Crystal; System; Theory; Remark; Result
Cu segregated to the coincidence interface between Mo(110) and N-terminated wurtzite AlN(0001̄); solute coverage 1 atom per 0.84 nm², 6:5 coincidence cell, 19.5° rotation, AlN strained 1.4% and -0.6%; RPBE; "the same calculation in r2SCAN missed its lab check; an idealized interface, with no sites tried inside the AlN"; change in Griffith work of interfacial separation per solute atom (Rice-Wang, negative if embrittling), solute on the molybdenum fracture surface -0.01 eV
W at the Σ13 (431)[-111] symmetric tilt grain boundary in fcc Cu; one solute atom per 0.98 nm²; PBEsol; only its sign in r2SCAN was checked against measurements; solute-induced change in the work of separation per solute atom in the Rice-Wang model, lowest-energy site on either fracture surface (negative = embrittling) 0.09 eV